DFT results

At the HSE06 hybrid DFT level, interstitial N in zinc-blende GaAs (F-43m) (charge 0, spin 1/2, about C2v symmetry, nucleus: N with 1 As at 1.78 Å and 2 Ga at 1.91 to 1.92 Å, part of the defect, 1.78 Å from the atom with the most spin) shows a principal ¹⁴N hyperfine value (smallest in size) of -0.97 MHz, a principal ¹⁴N hyperfine value (middle in size) of -1.78 MHz, a principal ¹⁴N hyperfine value (largest in size) of 10.9 MHz and a core-polarization part of the isotropic ¹⁴N hyperfine coupling of -3.51 MHz. According to PBE0-D3(BJ)//ωB97X-D3(BJ), gaseous RuO2I⁺ (triplet, cation of: iododioxoruthenium) (remark: the singlet is spin-contaminated, so the true gap is probably about twice this; a ground state's spin is unsure) has an electronic energy of the singlet relative to the triplet of 0.03 eV.